Calculated properties

Calculations on (NH3)_S in free-standing monolayer 2H-WS2 with HSE06 yield an equilibrium charge state at midgap of 0.00 e, a maximum stable charge state of 1 e and a most negative thermodynamically stable charge of -1 e.